Simulation summary

compound & symmetry & case & functional & surface energy σ [J/m²] \\
\hline
monoclinic In$_{3}$Ga$_{2}$P$_{2}$As$_{3}$ (0 1 0) & No. 8 & film thickness 6.2 Å & hybrid DFT (HSE06) & 0.66 \\